Calculated properties

DFT (PBEsol) predicts that the (100) facet of CeCo₂Ge₂ (I4/mmm) (8.0 Å thick) has an average nearest-neighbor distance of 2.388 Å, a slab thickness between the outermost nuclei of 6.431 Å and a minimum nearest-neighbour distance of 2.257 Å.

DFT (PBEsol) gives the V_Al⁰ defect (site 1 of 2) in Ga₃Al₄P₇ (R3) (relative to the pure elements, supercell of 28 atoms) (remark: doubtful) an E_f of 5.1 eV.

MACE-MPA-0 (machine-learned potential) predicts that the Cu_Pt defect in Cs₂PtCl₄ (P4/mmm) (on 1 of 4 sublattice sites) has a substitution energy of -0.3 eV.

HSE12s gives a (101̄0) slab of Hf₂Si (~12 Å thick, outermost Hf replaced by Ta) an electronic DOS in a window of about ±0.2 eV centered on the Fermi energy of 0.606 states/eV per atom.

DFT-LDA gives Cd₂SeTe (P4/nmm) an electronic DOS in a window of about ±0.2 eV centered on the Fermi energy of 0.395 states/eV per atom.

PBEsol+DMFT predicts that the V_O⁰ defect in BaFeO₆I (P312) (supercell of 27 atoms) (remark: not the ground state) has a maximum dynamically screened moment of a d shell in the paramagnetic state of 4.708 μ_B and a largest instantaneous d-electron local moment of 4.736 μ_B.

DFT (PBEsol) gives Cs₂K₂CdAsP (R3m) a bulk modulus B_0 of 15 GPa.

r2SCAN meta-GGA predicts that a neutral As vacancy in GaAsS3Se (P1) (36-atom cell) has an average nearest-neighbor outward relaxation at the defect site of -0.524 Å and a largest displacement magnitude among host-lattice atoms of 1.065 Å.

r2SCAN+rVV10 predicts that the (101) facet of CaAg₄Zn₂ (I4/mmm) (12.5 Å thick) has a γ_surf of 1.2 J/m^2.

HSE12s predicts that the (110) surface of Fe5CoNi4 (P4/mmm) (5.2 Å film) has a magnetic moment of 2.2 μ_B/atom.

r2SCAN meta-GGA predicts that the V_Si⁰ defect (4-fold site) in Ca₂Cu₄ZnSi₃ (P4̄m2) (supercell of 30 atoms) has an electronic DOS in a window of about ±0.4 eV centered on the Fermi energy of 0.408 states/eV per atom.

GW (G0W0 from r2SCAN) predicts that the Bi_As defect in Be₂SnSiAs₄ (I4̄) (Bi doping level: 25%) has a calculated largest gap near E_F of 0.708 eV and a calculated electronic gap between occupied and empty levels of 0.708 eV.

r2SCAN+SOC predicts that the (112̄0) facet of ZrPdAg (P6₃/mmc) (9.4 Å thick) has an electronic DOS in a window of about ±0.2 eV centered on the Fermi energy of 0.859 states/eV per atom.

DFT-LDA gives ZrTi₆Sn₂Si₂ (R3m) a calculated E_g of 0.0 eV.

DFT (PBEsol) predicts that Ba₂Sr₃Ca₄ (C2/m) has a frequency of the lowest Γ-point optical mode (negative values denote imaginary frequencies) of 47.49 cm-1.

DFT (PBEsol) gives Ca₂Ir₂InSn₃ (Cm) a bulk modulus B_0 of 86 GPa.

r2SCAN meta-GGA predicts that the (101̄0) facet of ScRuSi (P6̄2m) (17.8 Å thick) has a γ_surf of 2.3 J/m^2.

DFT (PBEsol) predicts that WSe₃O₁₂ (R3̄) has a hole effective mass (harmonic mean over directions) of 2.169 m₀ and an energy of mixing ΔE_mix (reference states: WO₃ and SeO₃, both in space group R3̄c) of 4.751 meV atom⁻¹.

r2SCAN+rVV10 predicts that a neutral Se vacancy (site 2 of 3) in PdNb2Se6 (C2/m) (27-atom cell, from the pure elements) has an E_f of 2.3 eV.

HSE06 hybrid DFT gives the (100) surface of CuGe2P3 (Imm2) (7.6 Å film) a conduction band minimum below the vacuum level of 5.0 eV.

HSE06 hybrid DFT gives the Sr_Na defect in NaTl₂MnCl₆ (I4/m) (on 1 of 5 sublattice sites) a calculated largest gap near E_F of 2.170 eV, a calculated electronic gap between occupied and empty levels of 0.000 eV, a total magnetization of the cell of 21 μ_B and a largest local spin magnetic moment μ_spin of 4.072 μ_B.

r2SCAN+D3(BJ) gives a neutral H interstitial in NaAg2AlF6 (R-3) (30-atom cell) a total magnetization of the cell of 1 μ_B and a largest local spin magnetic moment μ_spin of 0.242 μ_B.

DFT (PBEsol) predicts that the (112̄0) facet of TaSi₂C₃ (P3m1) (7.0 Å thick) has a γ_surf of 1.4 J/m^2.

DFT (PBEsol) predicts that the (001) facet of KInGe₂O₆ (C2/c) (8.2 Å thick) has a calculated E_g of 0.8 eV.